Formula; Symmetry; System; Theory; Remark; Result
tantalum disilicide; No. 180; freestanding 1.09-nm-thick (0001)-oriented thin film, 5 atomic layers, 300 K, current along [10-10]; RPBE on rescaled r2SCAN geometries; not checked against measurements; "ballistic Landauer conductance per unit width at μ − E_F = -0.2 eV 7.02 G₀/nm; ballistic Landauer conductance per unit width at μ − E_F = -0.1 eV 7.78 G₀/nm; ballistic Landauer conductance per unit width at μ − E_F = +0.1 eV 8.97 G₀/nm; ballistic Landauer conductance per unit width at μ − E_F = +0.2 eV 7.88 G₀/nm"
tantalum(III) nitride; No. 187; freestanding 0.72-nm-thick (0001)-oriented thin film, 5 atomic layers, both faces Ta-terminated, with 6.7 H atoms/nm² adsorbed in an ordered layer on the top face, 300 K, current along [11-20]; PBEsol on rescaled r2SCAN geometries; "not checked against measurements; functionals differ widely on its moments"; "ballistic conductance normalised to width 4.66 G₀/nm; ballistic conductance per unit area 0.503 ×10¹⁵ S/m²; ratio of ballistic conductance per cross-sectional area to that of the bulk 10.8; σ/σ_bulk in the constant relaxation time approximation with τ = τ_bulk 9.62; ballistic conductance normalized to the clean-film value in the same crystallographic direction 0.566"
copper dialuminide; No. 140; freestanding 0.75-nm-thick (101)-oriented thin film, 12 atomic layers, both faces Al-terminated and cut 0.34 Å above the next Cu layer, with 4.3 O atoms/nm² adsorbed in an ordered layer on the top face, 300 K, current along [010]; DFT (r2SCAN); not checked against measurements; "ballistic conductance normalised to width 4.29 G₀/nm; ballistic conductance per unit area 0.444 ×10¹⁵ S/m²; ratio of ballistic conductance per cross-sectional area to that of the bulk 0.478; σ/σ_bulk in the constant relaxation time approximation with τ = τ_bulk 0.276; ballistic conductance normalized to the clean-film value in the same crystallographic direction 0.661"
Pd2Si; P-62m; free-standing 0.55 nm thick (0001) film, 3 atomic layers, both faces Pd/Si-terminated and cut 1.75 Å above the next Pd/Si layer, 300 K, current along [11-20]; PBEsol + non-self-consistent spin-orbit coupling on rescaled r2SCAN geometries; not checked against measurements; "ballistic conductance normalised to width 5.42 G₀/nm; ballistic conductance per unit area 0.775 ×10¹⁵ S/m²; ratio of ballistic conductance per cross-sectional area to that of the bulk 2.22; σ/σ_bulk in the constant relaxation time approximation with τ = τ_bulk 1.34"